Task: estimate the rev-vdW-DF2 result for the transition state for B diffusion into Rh(110) (θ_B = 1.6 atoms/nm², between the lowest surface minimum and the lowest subsurface minimum at depth ≤ 2.15 Å).
Answer: smaller of the two boron normal-mode frequencies transverse to the reaction path with the host immobilized 414 cm⁻¹ and B vib. freq. (fixed host, higher of 2 modes ⊥ to path) 650 cm⁻¹